Calculated properties

crystal; case; method; remark; result
elementary step SiH3Cl* → SiH3* + Cl* on tetragonal WSi2(112) (Si termination) with N(CH3)2 pre-adsorbed at 4.0 per nm²; 1.24 nm² cell; harmonic transition-state theory on RPBE//rev-vdW-DF2; the barrier may be too high, as the path starts above the reactants' lowest state; "log10 of the reverse rate coefficient in s⁻¹ per surface site at 300 °C, for unit coverages of the reacting species -10.1; log10 of the reactive sticking probability at 300 °C, assuming no blocking by the layer -28.3"
surface reaction RuO(CH2CHCHCH2)_ads → RuO_ads + CH2CHCHCH2_ads over Ru(10-15); -; harmonic transition-state theory on r2SCAN+rVV10//rev-vdW-DF2; the same calculation in rev-vdW-DF2 missed its lab check on barriers; log10 of the reverse rate coefficient in s⁻¹ per surface site at 300 °C, for unit coverages of the reacting species 4.7
SiH3CH3* → CH3* + SiH3* step on Si-terminated tetragonal-phase MoSi2(112) at a N(CH3)2 pre-coverage of 4.0 nm⁻²; 1.24 nm² cell; harmonic transition-state theory on RPBE//rev-vdW-DF2; "an adsorbed state may be short-lived; the barrier may be too low, as DFT didn't follow the whole path"; log10 of the reverse rate coefficient in s⁻¹ per surface site at 300 °C, for unit coverages of the reacting species 0.7
conversion of surface-bound CH3CH2OH to surface-bound CH3CH2O and one H adatom on Mo(110) with acac preadsorbed at an areal density of 2.3 nm⁻²; 1.75 nm² cell, acac: acetylacetonate; harmonic transition-state theory on RPBE//rev-vdW-DF2; "the layer has a lower arrangement that the search missed; the barrier may be too high, as the path starts above the reactants' lowest state"; log10 of the reverse rate coefficient in s⁻¹ per surface site at 300 °C, for unit coverages of the reacting species -1.9
surface reaction SiFI_ads → SiI_ads + F_ads on C54-type TiSi2(131) terminated by both Si and Ti atoms (axis convention a < b < c); -; harmonic transition-state theory on RPBE//rev-vdW-DF2; -; log10 of the reverse rate coefficient in s⁻¹ per surface site at 300 °C, for unit coverages of the reacting species 5.3
SiH3Cl* → SiH3* + Cl* on a CoSi(100) slab (Co/Si-terminated) with a preadsorbed EtCp coverage of 1.9 nm⁻²; 1.56 nm² cell; harmonic transition-state theory on rev-vdW-DF2; this method missed its lab check on clean surfaces' barriers; "log10 of the reverse rate coefficient in s⁻¹ per surface site at 300 °C, for unit coverages of the reacting species 7.5; log10 of the reactive sticking probability at 300 °C, assuming no blocking by the layer 0.0"
cleavage of NiCl2* into NiCl* + Cl* on a δ-Ni2Si(100) slab (cell axes b < a < c) terminated by Ni and pre-covered by 5.7 I per nm²; 1.05 nm² cell; harmonic transition-state theory on rev-vdW-DF2; "this method missed its lab check on clean surfaces' barriers; the barrier may be too low, as DFT didn't follow the whole path"; "log10 of the reverse rate coefficient in s⁻¹ per surface site at 300 °C, for unit coverages of the reacting species 2.7; log10 of the reactive sticking probability at 300 °C, assuming no blocking by the layer 0.0"
reaction MoHCp2* → MoCp2* + H* on Si-terminated Mo3Si(110); -; harmonic transition-state theory on optB88-vdW//rev-vdW-DF2; "the same calculation in rev-vdW-DF2 missed its lab check on barriers; an adsorbate's ring lies on the surface, and has nearly left its metal"; log10 of the reverse rate coefficient in s⁻¹ per surface site at 300 °C, for unit coverages of the reacting species 11.5
reaction Ni(cyclo[CCHCHCHCH])(NO)* → Ni(NO)* + cyclo[CCHCHCHCH]* on Ni/Si-terminated NiSi(010) (axes b < a < c); -; harmonic transition-state theory on RPBE//rev-vdW-DF2; -; log10 of the reverse rate coefficient in s⁻¹ per surface site at 300 °C, for unit coverages of the reacting species 10.2
N2H4(a) + Br(a) → NH2NH(a) + HBr(a) step on a β-Mo2N(001) slab with both Mo and N in the terminating layer; -; harmonic transition-state theory on r2SCAN+rVV10//rev-vdW-DF2; "the same calculation in rev-vdW-DF2 missed its lab check on barriers; no saddle, and the path may rise further"; log10 of the reverse rate coefficient in s⁻¹ per surface site at 300 °C, for unit coverages of the reacting species 11.8
dissociation of AlH(CH3)2* into AlH(CH3)* and CH3* on the Al-terminated Al3Ti(110) slab precovered by N(CH3)2 at 3.6 per nm²; 1.4 nm² cell; harmonic transition-state theory on r2SCAN+rVV10//rev-vdW-DF2; "the same calculation in rev-vdW-DF2 missed its lab check on clean surfaces' barriers; the layer rearranges into a higher form than its reference, and a lower one may exist; the saddle has no imaginary mode on a rigid slab"; log10 of the reverse rate coefficient in s⁻¹ per surface site at 300 °C, for unit coverages of the reacting species 7.6
loss of one I atom from adsorbed Hf(NH3)I2 to the Hf/N-terminated HfN(100) surface, leaving Hf(NH3)I* and I*; -; harmonic transition-state theory on rev-vdW-DF2; "this method missed its lab check on barriers; a lower minimum than the products' lies just after the saddle"; log10 of the reverse rate coefficient in s⁻¹ per surface site at 300 °C, for unit coverages of the reacting species 12.5
SiH3CH3(ads) → CH3(ads) + SiH3(ads) on NbSi2(10-12) (Si termination, Nb precoverage 16.9 nm⁻²); 1.53 nm² cell; harmonic transition-state theory on rev-vdW-DF2; "this method missed its lab check on clean surfaces' barriers; the surface itself rearranges; the layer rearranges into a lower form than its reference; an adsorbed state may be short-lived; the layer is metastable; only an estimate, as no saddle converged; may be too fast, as any rise to the separated fragments isn't counted"; log10 of the reverse rate coefficient in s⁻¹ per surface site at 300 °C, for unit coverages of the reacting species 5.1
Al(C2H5)2* → Al(C2H5)* + C2H5* on D0₂₃ ZrAl3(110) (Al-terminated); -; harmonic transition-state theory on r2SCAN+rVV10//rev-vdW-DF2; "the same calculation in rev-vdW-DF2 missed its lab check on barriers; no saddle, as the path falls straight to the products; a reactant or product has no intact minimum"; log10 of the reverse rate coefficient in s⁻¹ per surface site at 300 °C, for unit coverages of the reacting species 11.1
surface step Ir(cyclo[CH2CHCHCHCHCH])(C5H4Me)* → Ir(C5H4Me)* + cyclo[CH2CHCHCHCHCH]* on Ir(100); -; harmonic transition-state theory on rev-vdW-DF2; "this method missed its lab check on barriers; the barrier may be too low, as DFT didn't follow the whole path"; log10 of the reverse rate coefficient in s⁻¹ per surface site at 300 °C, for unit coverages of the reacting species 0.4
reaction Ni(tmeda)Cl* + Al(CH3)3Cl* → Ni(tmeda)(CH3)Cl* + Al(CH3)2Cl* on Al/Ni-terminated NiAl(110); tmeda: tetramethylethylenediamine; harmonic transition-state theory on rev-vdW-DF2; "this method missed its lab check on barriers; a bond is so stretched that an adsorbate may be little more than its pieces; only an estimate, as no saddle converged; further bonds break past the saddle"; log10 of the reverse rate coefficient in s⁻¹ per surface site at 300 °C, for unit coverages of the reacting species 5.8
transfer of the cyclic CCHCHCHCH ligand from adsorbed Rh(cyclo[CCHCHCHCH])(C2H4)2 to the Rh(100) surface, giving Rh(C2H4)2* and cyclo[CCHCHCHCH]*; -; harmonic transition-state theory on r2SCAN+rVV10//rev-vdW-DF2; "the same calculation in rev-vdW-DF2 missed its lab check on barriers; the saddle has no imaginary mode on a rigid slab"; log10 of the reverse rate coefficient in s⁻¹ per surface site at 300 °C, for unit coverages of the reacting species 8.8
SiH3Cl* → SiH3* + Cl* elementary reaction on Si-terminated IrSi ((011) facet, axes b < a < c) with an Si precoverage of 7.6 per nm²; 1.57 nm² cell; harmonic transition-state theory on r2SCAN+rVV10//rev-vdW-DF2; "the same calculation in rev-vdW-DF2 missed its lab check on clean surfaces' barriers; the surface itself rearranges"; log10 of the reverse rate coefficient in s⁻¹ per surface site at 300 °C, for unit coverages of the reacting species -2.6
reaction Ni(dmap)2* → Ni(CH3N(CH3)CH2C(CH3)O)(dmap)* + H* on Al-terminated Ni2Al3(10-11); dmap: 1-dimethylamino-2-propoxide; harmonic transition-state theory on optB88-vdW//rev-vdW-DF2; "the same calculation in rev-vdW-DF2 missed its lab check on barriers; a bond is so stretched that an adsorbate may be little more than its pieces"; log10 of the reverse rate coefficient in s⁻¹ per surface site at 300 °C, for unit coverages of the reacting species 2.7
reaction C2H4* → 2 CH2* on Si-terminated PtSi(011) (axes b < a < c) precovered with 15.8 Si per nm²; 1.58 nm² cell; harmonic transition-state theory on RPBE//rev-vdW-DF2; "the barrier may be too high, as the path starts above the reactants' lowest state; the surface itself rearranges; the search may have missed a lower arrangement of the layer"; "log10 of the reverse rate coefficient in s⁻¹ per surface site at 300 °C, for unit coverages of the reacting species -4.8; log10 of the reactive sticking probability at 300 °C -14.3"
the reaction Hf(cyclo[CCHCHCHCH])Cl3* → HfCl3* + cyclo[CCHCHCHCH]* on Si-terminated HfSi(210) (axes b < c < a); -; harmonic transition-state theory on rev-vdW-DF2; "this method missed its lab check on barriers; the saddle has no imaginary mode on a rigid slab"; log10 of the reverse rate coefficient in s⁻¹ per surface site at 300 °C, for unit coverages of the reacting species 8.8
reaction Br2* → 2 Br* on Al-terminated γ-TiAl(110); -; harmonic transition-state theory on r2SCAN+rVV10//rev-vdW-DF2; "the same calculation in rev-vdW-DF2 missed its lab check on barriers; no saddle, as the path falls straight to the products; the slab's lower magnetic state isn't used; a reactant or product has no intact minimum"; log10 of the reverse rate coefficient in s⁻¹ per surface site at 300 °C, for unit coverages of the reacting species -8.5
the reaction SiH3Cl* → SiH2Cl* + H* on Si-terminated CoSi2(111) precovered with 2.7 Me-amd per nm²; 1.49 nm² cell, Me-amd: N,N'-dimethylacetamidinate; harmonic transition-state theory on RPBE//rev-vdW-DF2; "the layer rearranges into a lower form than its reference; the layer has a lower arrangement that the search missed; DFT didn't follow the whole path"; log10 of the reverse rate coefficient in s⁻¹ per surface site at 300 °C, for unit coverages of the reacting species 2.7
TaNI4* dissociation to TaNI3* + I* over ε-TaN(10-11) with N termination; -; harmonic transition-state theory on rev-vdW-DF2; this method missed its lab check on barriers; log10 of the reverse rate coefficient in s⁻¹ per surface site at 300 °C, for unit coverages of the reacting species 0.0